Calculated properties

When the recoil ejection of OH from the surface of rearranged amorphous Al2O3 with OH (OH launched as a whole with 7.591 eV along the outward normal, its O having 1 bond to surface Al and lying 0.41 Å below the outermost atom, 1.11 nm² surface cell, T = 0 K, single trajectory) is calculated with r2SCAN molecular dynamics (remark: a learned potential made the glass), the Δz(OH, t = 5.96 fs) is 0.54 Å, the Δz(OH, t = 12.73 fs) is 1.06 Å, the Δz(OH, t = 20.79 fs) is 1.57 Å, the Δz(OH, t = 29.79 fs) is 2.02 Å, the Δz(OH, t = 43.29 fs) is 2.55 Å and the Δz(OH, t = 58.29 fs) is 3.02 Å.